DFT results

SiP, two-dimensional structure, two monolayers stacked with a 180° twist, phosphorus above silicon by HSEsol => ionisation energy 6.01 eV
ZrSeHI, two-dimensional structure, two monolayers in the same orientation, selenium above zirconium by HLE17 (remark: doubtful) => ionisation energy 4.50 eV
GaTeSiAs, two-dimensional structure, two monolayers in the same orientation, tellurium above silicon by HSE06+D3 (remark: doubtful) => ionisation energy 5.77 eV
SiS2, two-dimensional structure, bilayer, one layer rotated by 180°, S directly above S by HSE06+D3 => ionisation energy 7.02 eV
Pb2Bi2S5, two-dimensional structure, bilayer, parallel stacking, S above subsurface S by HSE06 hybrid DFT => ionisation energy 6.52 eV
CdBr2, two-dimensional structure by HSE06@PBE => ionisation energy 7.99 eV
Sb2SSe2, two-dimensional structure, bilayer, parallel stacking, Se over Se by rev-vdW-DF2 => ionisation energy 5.49 eV
LaFI2, two-dimensional structure, bilayer, parallel stacking, I over I by rev-vdW-DF2 => ionisation energy 6.57 eV
BSe, two-dimensional structure, two monolayers in the same orientation, selenium above boron by rVV10 => ionisation energy 5.54 eV
PbAt2, two-dimensional structure, bilayer, parallel stacking, At above subsurface At by r²SCAN+rVV10 => ionisation energy 6.00 eV